Computed values

Cd5S2Se2Te (I4mm, no. 107); DFT-PBE (remark: doubtful: it includes the strain energy of another functional's geometry); ΔEf: -0.45 eV/atom
GaAlN2 (Pmc21, no. 26); DFT-PBEsol; ΔEf: -1.07 eV/atom
TaNb3P4 (Pmm2, no. 25); DFT-PBEsol (remark: doubtful); ΔEf: -0.83 eV/atom
CuSnO2 (P4mm); PBE+D3(BJ); ΔEf: -0.82 eV/atom
Y2SbTe2S (P-3m1); DFT-PBE; ΔEf: -1.04 eV/atom
Hg3Zn5Se8 (P3m1, no. 156); PET-OMat-S (machine-learned potential); ΔEf: -0.49 eV/atom
PtNi4Si10 (R-3m, no. 166); revPBE; ΔEf: -0.30 eV/atom
Sn2S3Se, 2D slab; SevenNet-l3i5 (machine-learned potential); ΔEf: -0.37 eV/atom
BaPbRu2O6 (P4/mmm, no. 123); SevenNet-l3i5 (machine-learned potential); ΔEf: -1.30 eV/atom
LaY2N3 (P-3m1); MS2 (remark: doubtful: it includes the strain energy of another functional's geometry); ΔEf: -1.67 eV/atom
SnSb (P63/mmc, no. 194); PET-OMAD-S (machine-learned potential); ΔEf: 0.01 eV/atom
Sc3Y2AlN6 (Cm, no. 8); revTPSS (remark: doubtful: it includes the strain energy of another functional's geometry); ΔEf: -1.69 eV/atom
In2PSb (P-4m2, no. 115); PET-MAD-S 1.6 (machine-learned potential); ΔEf: -0.26 eV/atom
Al3BN4 (P-43m); PBEsol+D3; ΔEf: -1.47 eV/atom
Ni3Pd3Sn2 (Pm, no. 6); DFT (LDA); ΔEf: -0.32 eV/atom
Ge7C (Amm2, no. 38); MACE-MPA-0 (machine-learned potential); ΔEf: 0.28 eV/atom
GeSi4C5 (R3m, no. 160); r2SCAN+rVV10 (remark: doubtful: it includes the strain energy of another functional's geometry); ΔEf: 0.38 eV/atom
WTi3Si4 (Pmm2, no. 25); PW91 (remark: doubtful: it includes the strain energy of another functional's geometry); ΔEf: -0.36 eV/atom
Tm3Mn4Si4 (Immm, no. 71); DFT-PBE; ΔEf: -0.52 eV/atom
AgBSn (P63/mmc); DFT (LDA); ΔEf: 0.82 eV/atom
ThIn4C4 (I4/m); DFT-r2SCAN; ΔEf: 0.58 eV/atom
Cd3Zn2S3Se2 (Cm, no. 8); DFT-r2SCAN; ΔEf: -0.82 eV/atom
B2NSb (P-6m2, no. 187); DFT (LDA); ΔEf: 1.48 eV/atom
CoNiAl2 (P4/mmm, no. 123); MACE-MPA-0 (machine-learned potential); ΔEf: -0.63 eV/atom